First-principles data

r2SCAN ΔSCF on r2SCAN+rVV10 geometries run on bare, unpassivated (0001) surface of the α polymorph of Al2O3, C atom (bonded to 3 H and C; 2.5 Å above the adsorbate-free surface's top heavy atom; one of 2 alike) of intact adsorbed AlEt3, 0.73 nm⁻² coverage (remark: not checked against measurements; at best metastable, as a reacted form is lower) finished: C 1s core-level shift with respect to C bound to 3 H and one C in gas-phase triethylaluminum = -0.19 eV, initial-state part of the C 1s shift (relative to C bonded to 3 H and C in gaseous AlEt3) = 0.97 eV, final-state (screening) part of the C 1s shift (relative to C bonded to 3 H and C in gaseous AlEt3) = -1.16 eV
RPBE ΔSCF on r2SCAN+rVV10 geometries run on Ru(0001)-(2×2) with 0.25 ML of O in hcp sites, C atom (in CO; bonded to O, and to Ru of the surface) of reacted COS (split into CO (on Ru) and S (on Ru)), 0.99 nm⁻² coverage (remark: not checked against measurements; other products may be lower) finished: C 1s core-electron binding energy shift (ΔCEBE) from the C with bonded neighbours O and S in COS vapour, once the pre-adsorption work function is added to the surface value = -4.57 eV
HSE06 ΔSCF on r2SCAN+rVV10 geometries run on α-cristobalite SiO2(101) surface with 4.9 single silanol groups per nm², C atom (in a molecule with no bond to the surface; bonded to 3 H and N; one of 8 alike) of intact adsorbed Sn(NMe2)4, 0.61 nm⁻² coverage (remark: not checked against measurements) finished: C 1s BE shift vs. C bonded to 3 H and N in Sn(NMe2)4(g) = 0.73 eV
RPBE ΔSCF on r2SCAN+rVV10 geometries run on pristine TiN (100) facet, C atom (bonded to H and 2 C, and to Ti of the surface) of intact adsorbed (benzene)(1,3-cyclohexadiene)ruthenium, 0.86 nm⁻² coverage (remark: not checked against measurements; partly dissociated, with a bond stretched by over 18%) finished: core-level C 1s binding-energy shift (relative to C bonded to H, 2 C and Ru in gaseous Ru(C6H6)(chd), 1.41, 1.42 and 2.24 Å from its heavy neighbours, after adding the adsorbate-free surface's work function) = -3.11 eV
PBEsol ΔSCF on r2SCAN+rVV10 geometries run on pristine Ir(111), C atom (in C2H6B; bonded to 3 H and B) of reacted BMe3 (split into C2H6B (on Ir) and CH3 (on Ir)), 0.98 nm⁻² coverage (remark: not checked against measurements; other products may be lower) finished: core-level C 1s binding-energy shift (relative to C bonded to 3 H and B in gaseous BMe3, after adding the adsorbate-free surface's work function) = -1.34 eV
HSE06 ΔSCF on r2SCAN+rVV10 geometries run on (2×1)-reconstructed Si(100) surface with one Si–OH and one Si–H per dimer, all Si–OH on the same side of the row, C atom (in CH2O2; bonded to H and 2 O, and to Si of the surface) of reacted HCOOH (inserted into a surface Si-Si bond), 0.85 nm⁻² coverage (remark: not checked against measurements; other products may be lower) finished: C 1s CLS (ref. C bonded to H and 2 O in HCOOH gas) = -4.21 eV
HSE06 ΔSCF on r2SCAN+rVV10 geometries run on Si0.5Ge0.5(100)-(2×1) with the dangling bond of every dimer atom saturated by one H, C atom (in C3H7O2; bonded to 2 H and 2 C) of reacted EtCOOH (turned into C3H7O2 (with H from the slab, on Si)), 0.82 nm⁻² coverage (remark: not checked against measurements; one random arrangement of the alloy; other products may be lower) finished: core-level C 1s binding-energy shift (relative to C bonded to 2 H and 2 C in gaseous EtCOOH) = -1.58 eV
RPBE ΔSCF on r2SCAN+rVV10 geometries run on pristine Ta(110), C atom (in C8H10O2Ru; bonded to 2 H, C and Ru; one of 2 alike) of the adsorbed product of the step Ru(dmbd)(CO)3 → Ru(dmbd)(CO)2* + CO* (dmbd = 2,3-dimethylbutadiene), 0.81 nm⁻² coverage (remark: not checked against measurements; the product may have lower forms) finished: core-level C 1s binding-energy shift (relative to C bonded to 2 H, C and Ru in gaseous Ru(dmbd)(CO)3, after adding the adsorbate-free surface's work function) = -1.42 eV
PBEsol ΔSCF on r2SCAN+rVV10 geometries run on clean m-HfO2(-111), C atom (bonded to 3 H and Si; one of 6 alike) of intact adsorbed SiMe3(NHSiMe3), 0.76 nm⁻² coverage (remark: not checked against measurements; at best metastable, as a reacted form is lower) finished: core-level C 1s binding-energy shift (relative to C bonded to 3 H and Si in gaseous SiMe3(NHSiMe3)) = 0.22 eV
HSE06 ΔSCF on r2SCAN+rVV10 geometries run on hydroxylated monoclinic ZrO2(-111), with 4.5 bridging OH per nm², C atom (in C9H24N3Zr; bonded to 2 H, N and C; one of 3 alike) of the adsorbed product of the step O-H* + Zr(NEtMe)4 → O-Zr(NEtMe)3* + HNEtMe, coverage 0.75 per nm² (remark: not checked against measurements; the product may have lower forms) finished: core-level C 1s binding-energy shift (relative to C bonded to 2 H, N and C in gaseous Zr(NEtMe)4) = -0.62 eV
HSE06 ΔSCF on r2SCAN+rVV10 geometries run on bare β-Si3N4 (0001) surface, C atom (in C5H7O2; bonded to H and 2 C, and to Si of the surface) of reacted acetylacetone (enol) (split into C5H7O2 (on N and Si) and H (on N)), 0.67 nm⁻² coverage (remark: not checked against measurements; the surface is metastable, as it has a lower form; other products may be lower) finished: ΔBE(C 1s) vs. C bonded to H and 2 C in Hacac(g) = -0.26 eV
r2SCAN ΔSCF on r2SCAN+rVV10 geometries run on Mo(110) surface with a 1/2 ML (2×1) oxygen overlayer in threefold sites, C atom (bonded to 3 H and C) of intact adsorbed butanal, 0.89 nm⁻² coverage (remark: not checked against measurements; the hole is probably overscreened in this small cell) finished: core-level C 1s binding-energy shift (relative to C bonded to 3 H and C in gaseous butanal, after adding the adsorbate-free surface's work function) = -1.09 eV, final-state (screening) part of the C 1s shift (relative to C bonded to 3 H and C in gaseous butanal, after adding the adsorbate-free surface's work function) = -1.37 eV